First-principles data

c-In2O3, F interstitial next to the H interstitial by HSE06 (remark: F_i can rearrange into a lower defect) -> pair binding energy for (F_i–H_i)^{•} from F_i^{×} + H_i^{•} (isolated defects minus complex) 0.18 eV, pair binding energy for (F_i–H_i)^{×} from F_i′ + H_i^{•} (isolated defects minus complex) 0.88 eV
TaO(PO4) (space group Pnma), O vacancy, site 4a at 0 0 0, in the growth that favours it most by r2SCAN with HSE06 band edges (remark: further charges may be stable; By its imaginary polar vibration the perfect crystal would distort at 0 K, and these numbers are for the undistorted form) -> formation energy in the +2 charge state with the Fermi level at the valence band maximum -4.49 eV, formation energy in the +1 charge state with the Fermi level at the valence band maximum -0.94 eV, formation energy in the 0 charge state with the Fermi level at the valence band maximum 3.13 eV
MoSi2-type Hf2Cu(001) slab, Hf termination above Hf by r2SCAN -> work function φ 3.9 eV
pyrite-type SnO2 (space group Pa-3, No. 205), F-for-O substitution, in the growth that favours it most by r2SCAN with HSE06 band edges -> formation energy with the Fermi level at midgap -1.34 eV
Mo2SbS2 (space group P21/m) by r2SCAN -> minimum molybdenum–sulfur bond distance d_min 2.35 Å, minimum molybdenum–antimony bond distance d_min 2.88 Å
MgHg3Se4(100) slab (space group P-43m, No. 215), half a layer of Hg termination above 2 Se, from the bulk band edges by r2SCAN+rVV10 -> CBM depth below vacuum 5.4 eV
Ti2SnO6 (space group P-31m), O vacancy by r2SCAN with HSE06 band edges (remark: further charges may be stable) -> zero-phonon transition energy for hole capture by the q = 0 defect 2.55 eV, lattice relaxation energy for hole capture by the 0 charge state 1.12 eV, mean phonon energy E_ph for capture of a hole by the 0 charge state 55 meV, lower bound on the electron–phonon coupling strength (Huang–Rhys S) for hole capture at defect charge 0 20.5, classical barrier for nonradiative hole capture in charge state 0 0.46 eV, luminescence peak if a centre of charge 0 captures a hole radiatively 1.43 eV
BaSrAs6(110) slab (space group Cm, No. 8), half a layer of Ba termination above As by r2SCAN+rVV10 -> work function φ 2.9 eV
In2SnO5 (space group Cmcm, No. 63), Cl-for-O substitution, site 8f at 0 0.05 0.12 by r2SCAN with HSE06 band edges -> (+1/0) CTL above the VBM 2.89 eV, (+1/0) CTL below the CBM 0.03 eV
Lu(SeO3)F (space group P21/m, No. 11), native O interstitial by HSE06 -> (0/-2) CTL above the VBM 3.35 eV, (0/-2) CTL below the CBM 2.07 eV
LiPrO2 (space group P21/c), C on O's site, site 4e at 0.41 0.24 0.98 by r2SCAN with HSE06 band edges (remark: further charges may be stable) -> zero-phonon transition energy for hole capture by the q = 0 defect 2.48 eV, lattice relaxation energy for hole capture by the 0 charge state 1.49 eV, mean phonon energy E_ph for capture of a hole by the 0 charge state 27 meV, lower bound on the electron–phonon coupling strength (Huang–Rhys S) for hole capture at defect charge 0 54.5, classical barrier for nonradiative hole capture in charge state 0 0.16 eV, luminescence peak if a centre of charge 0 captures a hole radiatively 0.99 eV
MoN2 (space group P63/mmc, No. 194) by r2SCAN -> formation enthalpy -0.4 eV per atom
Fe2Rh4ZnGa(001) slab (space group P4/mmm, No. 123), half a layer of FeZn termination above 2 Rh by r2SCAN -> Fe surface-atom displacement along the outward normal, referenced to the slab center -0.21 Å, Zn surface-atom displacement along the outward normal, referenced to the slab center -0.13 Å
pyrite-type SiP2 (space group Pa-3), (111) surface, ending in P over 4 Si by r2SCAN -> work function φ 4.5 eV
Sb2TeSe2(0001) slab (space group R-3m, No. 166), Se termination above Sb, from the bulk band edges by HSE06 -> CBM depth below vacuum 4.7 eV
La2Pd2Bi(100) slab (space group P4/mbm, No. 127), half a layer of Bi termination above Pd by r2SCAN+rVV10 -> Bi surface-atom displacement along the outward normal, referenced to the slab center -0.27 Å